Formula	Case	Functional	Remark	Result
monoclinic gallia	substitutional germanium impurity at the gallium site complexed with a substitutional carbon impurity at the oxygen site (Ge(Ga)–C(O)), charge -1, at a 4-fold site of O and a 4-fold site of Ga, Cs symmetry, atom: the defect's C, with 1 Ge and 3 Ga as neighbours	r2SCAN	-	Einstein wavenumber ν̃_E in the stiffest direction with the remaining atoms held fixed 913 cm⁻¹; single-atom vibrational frequency along the axis of intermediate stiffness with all other atoms frozen 695 cm⁻¹; Einstein wavenumber along the softest principal axis (all other atoms fixed) 639 cm⁻¹
H at an interstitial site in amorphous In-Zn oxide (In:Zn = 2:1 at. ratio)	168-atom model no. 1	DD-PBE0	a learned potential made the glass; not checked against measurements	E_c − E(+1/-1) between the ground-state sites of the two charge states (q = -1: hydride only) -1.00 eV; trap depth below E_C of the (+1/-1) level, with the energetically preferred site taken for each charge -0.32 eV
amorphous 10:1:1 indium-gallium-zinc oxide	In atom (bonded to 5 O; 3.96 Å from the defect) at interstitial H (charge -1; as a hydroxyl; nearest metals Ga at 2.4 Å, In at 2.4 Å, Zn at 2.6 Å, In at 2.8 Å and In at 3.1 Å)	r2SCAN	such values missed their lab check, which had only other elements; a learned potential made the glass; metals trap two of the electrons, and in HSE06 such forms are almost never as stable as charge +1; includes a lasting rearrangement of the glass	QCC C_Q for In-115 245 MHz; η_Q 0.69
CO adsorbed on the Mo (110) facet	-	RPBE//rev-vdW-DF2	the same calculation in rev-vdW-DF2 missed its lab check	ΔE_ads (negative for stable adsorption) -1.45 eV; reaction energy to form it from the gases CH₄, H₂O and H₂ 1.27 eV